We ran r2SCAN with spin–orbit coupling on p-type transport in alpha-MgNa2Pb (remark: The undoped crystal's own electrons and holes change the coefficient by 10 μV/K or more up to 10²⁰ per cm³ at 300 K, up to 10²⁰ at 600 K and up to 10²⁰ at 900 K, and the second set's often at heavier doping and lower temperature too. Those values, of which some even have their sign reversed, hang on the overlap, and on giving electrons and holes the same relaxation time. r2SCAN can close a real gap. HSE06 gives these bands no gap) and found that its S (600 K, doping 1e+18 cm⁻³) is -6 μV K⁻¹, its S (600 K, doping 1e+19 cm⁻³) is -4 μV K⁻¹, its S (600 K, doping 1e+20 cm⁻³) is 9 μV K⁻¹ and its S (600 K, doping 1e+21 cm⁻³) is 39 μV K⁻¹.
When conduction-band electrons in ilmenite-type CuO3V (space group R-3, No. 148) is calculated with r2SCAN with spin–orbit coupling (remark: The undoped crystal's own electrons and holes change the coefficient by 10 μV/K or more up to 10¹⁹ per cm³ at 600 K and up to 10²⁰ at 900 K, and the second set's often at heavier doping and lower temperature too. Those values hang on the gap, and on giving electrons and holes the same relaxation time. r2SCAN usually makes a gap too narrow. HSE06 gives these bands a gap of 1.43 eV), the S (600 K, doping 1e+18 cm⁻³) is -251 μV K⁻¹, the S (600 K, doping 1e+19 cm⁻³) is -548 μV K⁻¹, the S (600 K, doping 1e+20 cm⁻³) is -436 μV K⁻¹ and the S (600 K, doping 1e+21 cm⁻³) is -242 μV K⁻¹.
When holes in CdAlSbS (space group R3m) is calculated with HSE06 with spin–orbit coupling, the S (600 K, doping 1e+18 cm⁻³) is 483 μV K⁻¹, the S (600 K, doping 1e+19 cm⁻³) is 290 μV K⁻¹, the S (600 K, doping 1e+20 cm⁻³) is 127 μV K⁻¹ and the S (600 K, doping 1e+21 cm⁻³) is 52 μV K⁻¹.
We ran r2SCAN with spin–orbit coupling on holes in Ba2BiScO5 (space group Cmc21) (remark: The holes are so heavy that they may hop rather than move in bands, which the calculation assumes) and found that its S (600 K, doping 1e+18 cm⁻³) is 829 μV K⁻¹, its S (600 K, doping 1e+19 cm⁻³) is 630 μV K⁻¹, its S (600 K, doping 1e+20 cm⁻³) is 432 μV K⁻¹ and its S (600 K, doping 1e+21 cm⁻³) is 232 μV K⁻¹.
We ran HSE06 with spin–orbit coupling on electrons in ThO2 (space group Fm-3m) and found that its S (600 K, doping 1e+18 cm⁻³) is -846 μV K⁻¹, its S (600 K, doping 1e+19 cm⁻³) is -647 μV K⁻¹, its S (600 K, doping 1e+20 cm⁻³) is -449 μV K⁻¹ and its S (600 K, doping 1e+21 cm⁻³) is -253 μV K⁻¹.
When p-type transport in As3Ca5F (space group I4/mcm, No. 140) is calculated with HSE06 with spin–orbit coupling, the S (600 K, doping 1e+18 cm⁻³) is 522 μV K⁻¹, the S (600 K, doping 1e+19 cm⁻³) is 329 μV K⁻¹, the S (600 K, doping 1e+20 cm⁻³) is 171 μV K⁻¹ and the S (600 K, doping 1e+21 cm⁻³) is 64 μV K⁻¹.
When conduction-band electrons in orthorhombic barium germanate is calculated with HSE06 with spin–orbit coupling, the S (600 K, doping 1e+18 cm⁻³) is -472 μV K⁻¹, the S (600 K, doping 1e+19 cm⁻³) is -277 μV K⁻¹ and the S (600 K, doping 1e+20 cm⁻³) is -110 μV K⁻¹.
We ran r2SCAN with spin–orbit coupling on holes in scheelite-type SrMoO4 (space group I41/a) and found that its S (600 K, doping 1e+18 cm⁻³) is 817 μV K⁻¹, its S (600 K, doping 1e+19 cm⁻³) is 619 μV K⁻¹, its S (600 K, doping 1e+20 cm⁻³) is 421 μV K⁻¹ and its S (600 K, doping 1e+21 cm⁻³) is 226 μV K⁻¹.